Calculated properties

- MnVTa in No. 74: PET-OMat-S (machine-learned potential) bulk elastic modulus 211 GPa
- ZnRuY$_2$ in No. 123: HSE bulk elastic modulus 82 GPa
- Sn2PbSi5 in Cm: LDA bulk elastic modulus 69 GPa
- Ba4CoCuO6 in C2/m: GGA-PBEsol bulk elastic modulus 84 GPa